Calculated properties

GeAsSe (space group #52), Bᵢ center by r2SCAN+rVV10 (remark: the guest may have taken a host atom's site) -> distance from the B atom to its nearest neighbour, Se (charge +1) 2.06 Å
wurtzite CdSe (space group #186), Bᵢ center by DD-RSH-CAM -> distance from the B atom to its nearest neighbour, Se (charge +3) 1.97 Å, distance from the B atom to its nearest neighbour, Se (charge +1) 2.09 Å, distance from the B atom to its nearest neighbour, Se (charge 0) 1.87 Å